Formula & Case & Method & Remark & Result \\
\hline
SiO2 on 4H-SiC(0001) and (000-1) & C atom (bonded to 1 H at 1.09 Å and 3 Si at 1.86 to 1.87 Å; bonded to the added H; 3.9 Å into the 4H-SiC from the interface at the Si face (0001) of 4H-SiC) at a Si vacancy with added 2 H (charge 0; 3.0 Å into the 4H-SiC from the interface at the Si face (0001) of 4H-SiC) in a stack & PBEsol ΔSCF on HSE06 geometries & atoms' shifts narrowly missed their lab check; one small model of the interface & ΔE_B(C 1s) relative to the mean E_B inside the 4H-SiC without the defect -0.10 eV; ΔE_init(C 1s) relative to the mean binding energy inside defect-free 4H-SiC -0.32 eV; C 1s binding energy shift due to final-state effects, relative to the average inside the 4H-SiC with the defect absent 0.22 eV \\
clean α-Al2O3(1-102) surface & C atom (bonded to H, N and C; one of 2 alike) of intact adsorbed pyridine, coverage 0.82 per nm² & r2SCAN ΔSCF on r2SCAN+rVV10 geometries & not checked against measurements; less sure, as electrons probably drifted into a level that the hole pulls down & C 1s binding energy shift with respect to C bonded to H, N and C in pyridine vapor 0.27 eV; final-state (screening) part of the C 1s shift (relative to C bonded to H, N and C in gaseous pyridine) -1.11 eV \\
bare (10-10) face of beta-Si3N4 & C atom (in C3H9Si; bonded to 3 H and Si; C-Si 1.86 Å; one of 2 alike) of reacted SiMe3Cl (split into C3H9Si (on N) and Cl (on Si)), coverage 0.76 per nm² & r2SCAN ΔSCF on r2SCAN+rVV10 geometries & not checked against measurements; other products may be lower & C 1s binding energy shift relative to C bonded to 3 H and one Si in gas-phase SiMe3Cl -1.22 eV; initial-state part of the C 1s shift relative to C bonded to 3 H and Si in gaseous SiMe3Cl -0.06 eV; final-state component of the C 1s XPS shift relative to C with 3 H and Si neighbors in gaseous chlorotrimethylsilane -1.16 eV \\
a-HfO2 with OH coverage of 6.7 nm⁻² & C atom (in C5H9O2; bonded to 3 H and C; one of 3 alike) of reacted tBuCOOH (split into C5H9O2 (on Hf) and H (on O)), coverage 0.84 per nm² & HSE06 ΔSCF on r2SCAN+rVV10 geometries & not checked against measurements; one small patch, and a learned potential made the glass; other products may be lower & core-level C 1s binding-energy shift (relative to C bonded to 3 H and C in gaseous tBuCOOH, a mean over 3 such atoms) -0.66 eV \\
α-cristobalite SiO2(101) with 4.9 single silanols per nm² & C atom (in C13H17O4Zr; bonded to 3 C and Zr) of the adsorbed product of the step O-Zr(MeCp)2(OMe)* + O3 → O-Zr(MeCp)(OMe)(MeCpO3)* (earlier: Zr(MeCp)2Me(OMe) binds at O-H and loses Me as CH4), coverage 0.61 per nm² & PBEsol ΔSCF on r2SCAN+rVV10 geometries & not checked against measurements; the product may have lower forms & core-level C 1s binding-energy shift (relative to C bonded to 3 C and Zr in gaseous Zr(MeCp)2Me(OMe)) 0.86 eV \\
hydroxylated wurtzite ZnO(0001), with 5.6 bridging OH per nm² & C atom (in C5H13InNO; bonded to 2 H, C and In) of the adsorbed product of the step O-InMe(dmp)* + H2O → O-In(OH)(dmp)* + CH4 (earlier: InMe2(dmp) binds at O-H and loses Me as CH4; dmp = 3-dimethylaminopropyl), coverage 0.92 per nm² & r2SCAN ΔSCF on r2SCAN+rVV10 geometries & not checked against measurements; the slab has an unscreened polarization field; the product may have lower forms & core-level C 1s binding-energy shift (relative to C bonded to 2 H, C and In in gaseous InMe2(dmp)) -1.42 eV; initial-state part of the C 1s shift (relative to C bonded to 2 H, C and In in gaseous InMe2(dmp)) -0.39 eV; final-state (screening) part of the C 1s shift (relative to C bonded to 2 H, C and In in gaseous InMe2(dmp)) -1.03 eV \\
Ru(0001) (clean surface) & C atom (bonded to O and Co, and to 2 Ru of the surface) of intact adsorbed Co(CO)3(NO), coverage 0.99 per nm² & RPBE ΔSCF on r2SCAN+rVV10 geometries & not checked against measurements; partly dissociated, with a bond stretched by over 18% & C 1s BE shift (adsorbate-free surface WF added, ref. C bound to O and Co in Co(CO)3(NO) gas) -3.28 eV \\